Calculated properties

[Mg(H₂O)₆]²⁺ + NO₃⁻ = [Mg(NO₃)(H₂O)₅]⁺ + H₂O (aqueous), ligand, in any protonation state: nitrate; ωB97M-V/C-PCM//B3LYP-D4 with no outer waters (remark: the same calculation in ωB97M-V/SMD missed its lab check); log10 K_assoc at T = 25 °C: 2.7
addition of NH₂OH to [Cd(NH₂OH)(H₂O)₅]²⁺ to form [Cd(NH₂OH)₂(H₂O)₅]²⁺ in aqueous solution, ligand, in any protonation state: hydroxylamine; ωB97M-V/SMD//B3LYP-D4 with 12 explicit outer waters plus a DLPNO-CCSD(T) correction found without them (remark: the same calculation in ωB97M-V/SMD missed its lab check; the method's mean absolute error on like measurements is 2.3 log units); log10 K_assoc at T = 25 °C: -0.2